Calculations on a Zr atom (in C9H17N2Zr; bonded to 2 N and 5 C, and to 2 N of the surface) of the adsorbed product of the step N-H* + ZrCp(NMe2)3 → N-Zr(C5H5)(NMe2)2* + HNMe2 on AlN(10-10) surface with every topmost Al capped by one NH2 and every topmost N by one H (adsorbed at an areal density of 1.08/nm²) with r2SCAN ΔSCF on r2SCAN+rVV10 geometries (remark: not checked against measurements; the product may have lower forms; less sure for a transition metal in a compound) yield a shift in Zr 3d5/2 binding energy from Zr bonded to 3 N and 5 C in gas-phase ZrCp(NMe2)3 of -1.06 eV, an initial-state part of the Zr 3d5/2 shift (relative to Zr bonded to 3 N and 5 C in gaseous ZrCp(NMe2)3) of -0.15 eV and a final-state (screening) part of the Zr 3d5/2 shift (relative to Zr bonded to 3 N and 5 C in gaseous ZrCp(NMe2)3) of -0.91 eV.
With PBEsol ΔSCF on r2SCAN+rVV10 geometries, we obtain for a Zr atom (bonded to 4 N, and to F of the surface) of intact adsorbed Zr(NMe2)4 on Si(100)-(2×1) with two F atoms per dimer, one at each end (adsorbed at an areal density of 0.85/nm²) (remark: not checked against measurements; at best metastable, as a reacted form is lower; less sure for a transition metal in a compound) a core-level Zr 3d5/2 binding-energy shift relative to Zr bonded to 4 N in gaseous Zr(NMe2)4 of 1.18 eV.